At the r²SCAN+rVV10 level, the point defect W_Ga in zincblende gallium antimonide shows a nearest-neighbour W–Sb distance, charge state +1 of 2.67 Å and a magnitude of the W displacement from its lattice site for defect charge +1 of 0.11 Å.